First-principles data

According to G0W0@r2SCAN (with r2SCAN's spin-orbit coupling added), orthorhombic Lu$_2$Te$_3$ in Fddd has a theoretical least direct gap by G0W0 with spin-orbit coupling of 1.21 eV and a theoretical excess of the least direct gap over the band gap by G0W0 with spin-orbit coupling of 0.00 eV. At the DFT (r2SCAN) level, tetragonal Ni$_2$PdSe$_2$ in I4/mmm (remark: the magnetic order is undecided) shows a largest atomic moment of 0.38 μB, a magnetisation of 0.00 T, a size of the spin polarisation at Fermi level of 0.00 % and a lead of parallel spins over the best other order of -2 meV per magnetic atom. At the Boltzmann equation in r2SCAN, with Ag's mass set to 4 level, Ag2Ta4O11 in R-3c (temperature: 300, grain: 20, mass of: Ag, mass: 4.0) shows a mean lattice thermal conductivity at 300 K by the Boltzmann equation in r2SCAN, with one element's mass changed of 1.69 W/(m K), a lattice thermal conductivity in its best direction at 300 K by the Boltzmann equation in r2SCAN, with one element's mass changed of 2.27 W/(m K), a lattice thermal conductivity in its worst direction at 300 K by the Boltzmann equation in r2SCAN, with one element's mass changed of 1.40 W/(m K), a ratio of the best direction's lattice thermal conductivity to the worst's at 300 K by the Boltzmann equation in r2SCAN, with one element's mass changed of 1.63, a mean lattice thermal conductivity with one isotope of each element at 300 K by the Boltzmann equation in r2SCAN, with one element's mass changed of 1.69 W/(m K) and a mean width of the phonons, as a share of their frequency, at 300 K by the Boltzmann equation in r2SCAN, with one element's mass changed of 7.00 %. At the DD-r2SCANH level, rhombohedral TbBiSe$_3$ in R3m (remark: 4f levels left out) shows a theoretical band gap of 1.90 eV. At the DFT (r2SCAN) level, monoclinic Sr$_3$Al$_2$O$_6$ in Cm shows a bulk modulus of 66 GPa. At the r2SCAN+rVV10 level, orthorhombic Nb$_2$O$_2$(SO$_4$)$_3$ in Pna2$_1$ shows a formation energy of -1.91 eV per atom. At the HSE06 with spin-orbit coupling where it matters, over all directions level, spinel CdIn$_2$O$_4$ in Fd-3m shows a mean electron effective mass of 0.23 electron masses. According to HSE06+D3, rhombohedral HgGa$_4$As$_4$Se in R3m has a formation energy of -0.39 eV per atom. According to r2SCAN+U, Fe2Al4O9 in P-3c1 has a volume of 9.1 Å³ per atom. At the DFT (r2SCAN) level, tetragonal FePt$_2$ in I4$_1$/amd shows a net magnetic moment of 1.34 μB per atom. According to DD-RSH-CAM with spin-orbit coupling, rhombohedral Zn$_3$BeS$_4$ in R3m has a theoretical band gap of 4.51 eV. At the DFT (r2SCAN) level, the (112) surface of V5SiB2 in I4/mcm shows a surface energy of 3.47 J/m².